Calculated properties

Task: estimate the r²SCAN+rVV10 result for Pt₂RhTe₄ in P-3m1.
Answer: net magnetization 0.00 Bohr magnetons per atom

Task: estimate the HSE06 result for Lu₂GeO₅ in Cmc2₁.
Answer: net magnetization 0.00 Bohr magnetons per atom

Task: estimate the r2SCAN result for TiCu₄Be in P-6m2.
Answer: largest atomic magnetic moment 0.30 Bohr magnetons, μ_0M_s 0.00 T, magnitude of the spin polarisation P at the Fermi energy 0.0 % and energy advantage of parallel spin alignment over the best alternative arrangement -1 meV per magnetic atom

Q: What does PBE give for ScZrPt in Fddd (NM calculation)?
A: The formation enthalpy is -0.80 eV/atom.

Task: estimate the r²SCAN+rVV10 result for Nb6O12I7 in C2/m.
Answer: net magnetization 0.00 Bohr magnetons per atom

Q: What does r2SCAN give for Li₅B₃O₄F₆ in P1?
A: The net magnetization is 0.00 Bohr magnetons per atom.

Task: estimate the PBE result for Sn3Ir2Se3 in R-3.
Answer: ρ 8.56 g/cm3, ΔE vs. competing phases 80 meV atom⁻¹, crystal binding energy relative to isolated atoms 4.38 eV/atom and density of states at the Fermi level 0.01 per eV per atom
When Sn3Ir2Se3 (rhombohedral, R-3) is measured, the density is 9.054 g/cm³ (calculated from X-ray cell).

Q: What does r²SCAN+rVV10 give for La2NiVO6 in P63/mmc?
A: The formation enthalpy is -2.62 eV/atom.

Task: estimate the r²SCAN+U result for Ba2AgFeO6 in Fm-3m.
Answer: largest atomic magnetic moment 3.39 Bohr magnetons, μ_0M_s 0.00 T, magnitude of the spin polarisation P at the Fermi energy 0.0 % and energy advantage of parallel spin alignment over the best alternative arrangement -156.8 meV per magnetic atom

Q: What does r2SCAN give for Nb₃Co₅B₂ in P4/mbm?
A: The formation enthalpy is -0.31 eV/atom.

Q: What does HSE06 give for Li₄GeO₄ (lithium orthogermanate) in Cmcm?
A: The calculated smallest valence-to-conduction band separation at the same k-point is 6.21 eV, the ρ is 3.19 g/cm3 and the ΔE vs. competing phases is -30 meV atom⁻¹.

Q: What does HSE06 give for Ra₂ZnWO₆ in R-3m?
A: The calculated band gap is 4.46 eV.

Q: What does r2SCAN give for infinite-layer EuNiO₂?
A: The largest atomic magnetic moment is 6.38 Bohr magnetons, the μ_0M_s is 1.38 T, the magnitude of the spin polarisation P at the Fermi energy is 84 % and the energy advantage of parallel spin alignment over the best alternative arrangement is -16 meV per magnetic atom.

Q: What does r²SCAN+rVV10 give for PtI3Cl in P-1?
A: The V/N is 32.5 Å3/atom.

Q: What does HSE06 give for TeI₂ (tellurium diiodide) in Pbca?
A: The calculated smallest valence-to-conduction band separation at the same k-point is 1.87 eV.

Q: What does r²SCAN+rVV10 give for Rb₂CuVS₄ in F222?
A: The calculated smallest valence-to-conduction band separation at the same k-point is 1.56 eV.

Q: What does PBE give for Chevrel phase EuMo₆S₈?
A: The formation enthalpy is -0.93 eV/atom.

Task: estimate the r²SCAN+rVV10 result for Yb₄Sb₂O in I4/mmm.
Answer: V/N 24.2 Å3/atom

Q: What does PBE give for RhRuS₃ in R32?
A: The net magnetization is 0.00 Bohr magnetons per atom.

Q: What does r2SCAN give for PdHfF6 in R-3?
A: The net magnetization is 0.00 Bohr magnetons per atom.

Task: estimate the PBE result for LiBaLaTe₃ in Cmcm.
Answer: net magnetization 0.00 Bohr magnetons per atom

Task: estimate the r2SCAN result for K₂Sm₃H₃S₄ in P-3m1.
Answer: V/N 20.9 Å3/atom

Q: What does r²SCAN+rVV10 give for NiV₂Br₆ in R-3 (remark: the magnetic order is undecided)?
A: The largest atomic magnetic moment is 2.52 Bohr magnetons, the μ_0M_s is 0.00 T and the energy advantage of parallel spin alignment over the best alternative arrangement is -48 meV per magnetic atom.

Task: estimate the r2SCAN result for Ba₃MgO₄ in Cmc2₁.
Answer: net magnetization 0.00 Bohr magnetons per atom

Q: What does r²SCAN+U give for FeRuBr₃Cl₃ in P3?
A: The ρ is 3.89 g/cm3.

Task: estimate the r²SCAN+rVV10 result for NaMnSb in P4/nmm.
Answer: ρ 4.56 g/cm3, ΔE vs. competing phases -134 meV atom⁻¹ and crystal binding energy relative to isolated atoms 2.96 eV/atom
Experimentally, it has a density of 4.39 g/cm³ (Cu2Sb type, measured density).

Q: What does PBE give for EuGd3C2Cl3 in P21/m?
A: The net magnetization is 3.11 Bohr magnetons per atom.

Q: What does PBE give for calcite-type titanium borate in R-3c?
A: The ρ is 3.71 g/cm3, the ΔE vs. competing phases is 85 meV atom⁻¹, the crystal binding energy relative to isolated atoms is 6.76 eV/atom and the density of states at the Fermi level is 0.66 per eV per atom.

Q: What does HSE06 give for YThTeBr5 in Pm?
A: The calculated band gap is 2.61 eV.

Task: estimate the HSE06 result for Be₃BrF₅ in C2.
Answer: calculated band gap 7.07 eV

Task: estimate the HSE06 result for BaPoO₃ in R-3c.
Answer: calculated band gap 0.25 eV

Q: What does r2SCAN give for Rb4SnO4 in P-1?
A: The ρ is 4.29 g/cm3, the ΔE vs. competing phases is -77 meV atom⁻¹ and the crystal binding energy relative to isolated atoms is 3.58 eV/atom.